Computed values

HPbOI [Pnma], (010) surface, 8.3 Å film by r²SCAN -> EA 2.25 eV